## La2O3(0001) (hexagonal phase, clean surface), O atom (in C2H3O2; bonded to C, and to 2 La of the surface; one of 2 alike) of reacted acetic acid (split into C2H3O2 (on La) and H (on O)), coverage = 0.83/nm2
r2SCAN ΔSCF on r2SCAN+rVV10 geometries results
remark: not checked against measurements; other products may be lower
O 1s CLS in the initial-state approximation, relative to O bonded to C in isolated AcOH molecules: 0.01 eV

## (-111)-oriented monoclinic HfO2 after surface hydroxylation (2.3 × 10¹⁴ terminal and 2.3 × 10¹⁴ bridging OH groups/cm²), O atom (in C9H17HfN2O3; bonded to 2 O) of the adsorbed product of the step O-Hf(C5H5)(NMe2)2* + O3 → O-Hf(C5H5)(NMe2)(NMeCH2-OOOH)* (earlier: HfCp(NMe2)3 binds at O-H and loses NMe2 as HNMe2), coverage = 0.76/nm2
r2SCAN ΔSCF on r2SCAN+rVV10 geometries results
remark: not checked against measurements; the product may have lower forms
initial-state part of the O 1s shift (relative to O bonded to 2 O in gaseous O3): -4.53 eV

## Ru(0001) (clean surface), O atom (in C4CrO4; bonded to C; one of 2 alike) of reacted Cr(CO)6 (split into C4CrO4 (on Ru) and 2 × CO (on Ru)), coverage = 0.99/nm2
r2SCAN ΔSCF on r2SCAN+rVV10 geometries results
remark: not checked against measurements; other products may be lower
initial-state contribution to the oxygen 1s chemical shift from oxygen bonded to carbon in Cr(CO)6 vapour, corrected by adding the adsorbate-free substrate's work function: -0.78 eV

## hydroxylated α-Al2O3(0001), with 15.3 bridging OH per nm², O atom (bonded to Mo; accepting an H bond from O) of intact adsorbed MoOCl4, coverage 0.73 per nm²
r2SCAN ΔSCF on r2SCAN+rVV10 geometries results
remark: its lab check passed, but had no case like this; a bond of the surface opens
initial-state component of the O 1s binding energy shift with respect to the substrate line: 3.14 eV

## Si4O5N2/Si(001) interface, O atom (bonded to 2 Si at 1.63 to 1.65 Å with an angle of 120°; 5.2 Å from the defect's centre; 1.9 Å into the Si from the interface) at interstitial H (charge 0; spin moment 1 μB; 0.4 Å into the Si from the interface) in a stack
PBEsol ΔSCF on HSE06 geometries results
remark: atoms' shifts narrowly missed their lab check; one small model of the interface
O 1s chemical shift due to initial-state effects, relative to the same atom in the defect-free system: 0.01 eV
O 1s ΔBE, final-state part (with defect minus without, same atom): 0.00 eV

## H-terminated Si0.5Ge0.5(100)-(2×1) (one H per dimer atom), O atom (in O2; bonded to O, and to Ge of the surface) of reacted O3 (split into O (on Si) and O2 (on Ge and Si)), coverage = 0.82/nm2
r2SCAN ΔSCF on r2SCAN+rVV10 geometries results
remark: not checked against measurements; one random arrangement of the alloy; other products may be lower
oxygen 1s binding energy shift excluding final-state relaxation (measured from O bonded to one neighbouring O in O3 vapour): -1.82 eV

## bare MgO(100) surface, surface O atom (bonded to C of the adsorbate; 3.5 Å above the adsorbate-free surface's top heavy atom) beside reacted CF2 (split into CO (with O from the slab, on Mg) and 2 × F (on Mg)), coverage = 0.71/nm2
r2SCAN ΔSCF on r2SCAN+rVV10 geometries results
remark: its lab check passed, but had no case like this; other products may be lower
initial-state component of the O 1s binding energy shift with respect to the substrate line: 4.14 eV

## clean amorphous InGaZnO4, O atom (bonded to C, and to Zn of the surface) of intact adsorbed HCOOH, coverage = 0.86/nm2
r2SCAN ΔSCF on r2SCAN+rVV10 geometries results
remark: not checked against measurements; one small patch, and a learned potential made the glass; at best metastable, as a reacted form is lower
O 1s CLS in the initial-state approximation, relative to O bonded to C in isolated HCOOH molecules: 1.86 eV

## amorphous Si3N4 (NH2: 4.3 nm⁻², NH: 4.3 nm⁻²), O atom (in a molecule with no bond to the surface; bonded to C; accepting an H bond from N) of intact adsorbed HCOOH, coverage = 0.86/nm2
r2SCAN ΔSCF on r2SCAN+rVV10 geometries results
remark: not checked against measurements; one small patch, and a learned potential made the glass; the surface is metastable, as it has a lower form
O 1s CLS in the initial-state approximation, relative to O bonded to C in isolated HCOOH molecules: -1.09 eV

## α-cristobalite SiO2(101) with 2.4 OSiMe3 and 2.4 OH per nm², O atom (in O3; bonded to O, and to C of the surface; accepting an H bond from O) of reacted O3 (turned into CH3O3 (with CH3 from the slab, on Si)), coverage 0.61 per nm²
r2SCAN ΔSCF on r2SCAN+rVV10 geometries results
remark: not checked against measurements; one of several forms of this termination; other products may be lower
initial-state part of the O 1s shift (relative to O bonded to 2 O in gaseous O3): -6.19 eV

## cubic indium(III) oxide, N–vacancy defect pair (N_{O}–V_{In}), charge +2, on the In site with 6 O at 2.13 to 2.23 Å, atom: O with 1 N at 1.26 Å and 1 In at 2.39 Å, 1.3 Å from the defect
r2SCAN ΔSCF results
remark: such values missed their lab check
initial-state component of the oxygen 1s XPS chemical shift, referenced to the defect-free host: 3.57 eV

## HfO2/nitrided SiO2 on Si(001), O atom (bonded to 2 Si at 1.65 to 1.71 Å with an angle of 142°; 2.9 Å from the defect's centre; 1.2 Å into the amorphous SiO2 from the Si/SiO2 interface at the channel's upper face) at a Si dangling bond (backed by three Si) (charge 0; spin moment 1 μB; 1.1 Å into the Si from the Si/SiO2 interface at the channel's upper face) in a stack
PBEsol ΔSCF on HSE06 geometries results
remark: atoms' shifts narrowly missed their lab check; one small model of the interface
initial-state part of the O 1s shift (relative to the mean line inside the amorphous SiO2 on the channel's upper face without the defect): 0.30 eV
final-state (screening) part of the O 1s shift (relative to the mean line inside the amorphous SiO2 on the channel's upper face without the defect): -1.03 eV

## bare Mo(110), O atom (bonded to C and Hf) of intact adsorbed Hf(OMe)4, coverage 0.89 per nm²
r2SCAN ΔSCF on r2SCAN+rVV10 geometries results
remark: not checked against measurements
initial-state part of the O 1s shift (relative to O bonded to C and Hf in gaseous Hf(OMe)4, after adding the adsorbate-free surface's work function): 1.23 eV

## HfO2 (monoclinic, (001) orientation) on SiO2 (amorphous), O atom (bonded to 1 Si at 1.67 Å and 2 Hf at 2.10 to 2.11 Å; 2.3 Å from the defect's centre; 0.3 Å into the monoclinic HfO2 from the interface) at an O vacancy (charge +1; spin moment 1 μB; 2.6 Å into the monoclinic HfO2 from the interface) in a stack
PBEsol ΔSCF on HSE06 geometries results
remark: atoms' shifts narrowly missed their lab check; one small model of the interface
O 1s ΔBE, initial-state part (ref. mean line inside defect-free m-HfO2): 0.50 eV
final-state binding-energy shift ΔE_final of O 1s w.r.t. the interior average of pristine monoclinic-phase HfO2: 0.53 eV

## (0001) face of SiC (4H polytype) bearing one OH per uppermost Si atom, O atom (bonded to O of the surface; accepting 2 H bonds from O) of adsorbed atomic O, coverage = 1.02/nm2
r2SCAN ΔSCF on r2SCAN+rVV10 geometries results
remark: not checked against measurements; an idealized termination; at best metastable, as a reacted form is lower
initial-state contribution to the oxygen 1s chemical shift from oxygen with 2 bonded hydrogen neighbours in H2O vapour: 0.24 eV

## HfO2/Si(001) interface, O atom (bonded to 2 Si at 1.64 Å with an angle of 157°; 1.6 Å from the defect's centre; 0.2 Å into the Si from the interface) at a Si dangling bond (backed by two Si and one O) (charge 0; spin moment 1 μB; 0.6 Å into the Si from the interface) in a stack
PBEsol ΔSCF on HSE06 geometries results
remark: atoms' shifts narrowly missed their lab check; one small model of the interface
O 1s chemical shift due to initial-state effects, relative to the same atom in the defect-free system: 0.06 eV
O 1s ΔBE, final-state part (with defect minus without, same atom): -0.17 eV